Calculated properties

formula; symmetry; case; theory; remark; vacuum work function [eV]
U2TlSe6(100) surface; Immm; 7.8 Å thick film; DFT-PBEsol; -; 3.85
AgGeSeS2; C2/m; 2D sheet, 1L; rVV10; -; 5.70
ScPd5Ag2(100) surface; I4/mmm; 6.0 Å thick film; WC; -; 4.44
HfAu5(100) surface; C2/m; 13.2 Å thick film; DFT-HSE06; -; 4.94
PtNi5Al6; Cmmm; (010) surface, 18.5 Å film; DFT-r2SCAN; -; 4.84
Hf2Co4Ga3(001) surface; C2/m; 7.8 Å thick film; DFT-r2SCAN; doubtful; 4.84
Ca3Ga2Ge2(010) surface; Immm; 8.9 Å thick film; DFT (LDA); -; 3.39
Pt4Ag(110) surface; I4/m; 13.3 Å thick film; vdW-DF3-opt2; -; 5.62
Mg3Ga; Pm-3m; (111) surface, 7.5 Å film; DFT-HSE06; -; 3.90
MoNi2Zn(110) surface; P4/mmm; 5.6 Å thick film; BEEF-vdW; -; 4.68
Tl2CdGeSe4(001) surface; I-42m; 13.4 Å thick film; DFT-PBEsol; -; 5.24
HfCo4Ge6(001) surface; I-42m; 12.8 Å thick film; r2SCAN+rVV10; -; 5.12
RhPt3; Pm-3m; (111) surface, 4.5 Å film; r2SCAN+SOC; -; 5.56
Sc4In2O; I4/mmm; (001) surface, 15.1 Å film; vdW-DF; doubtful; 3.08
Co2Pt2NiAl; -; film, in (010) orientation,, roughly 7 angstroms thick, using the ordered phase's crystallographic axes, outermost aluminum atoms replaced by iron; DFT-HSE06; -; 4.48
Ti8ZnSb2(001) surface; C2/m; 12.7 Å thick film; r2SCAN+rVV10; -; 3.79
Pd3Se(100) surface; Cmcm; 7.7 Å thick film; optB88-vdW; -; 4.57
La4RhPd; P4/mcc; (101) surface, 7.1 Å film; r2SCAN+SOC; -; 2.74
V6Ga2C; I4/mmm; (101) surface, 8.8 Å film; r2SCAN+SOC; -; 4.31
Mn2Fe3Co2; -; film, in (110) orientation,, roughly 11 angstroms thick, using the ordered phase's crystallographic axes, outermost cobalt atoms replaced by palladium; EV93; -; 3.90
FePd4; I4/m; (110) surface, 8.6 Å film; optPBE-vdW; -; 4.92
W2GeSi3; Immm; (010) surface, 11.9 Å film; DFT-r2SCAN; -; 4.51
TiPo(10-10) surface; P63/mmc; 9.7 Å thick film; DFT-HSE06; -; 3.82
Sc3S2(11-20) surface; R-3m; 5.3 Å thick film; DFT-PBEsol; -; 3.11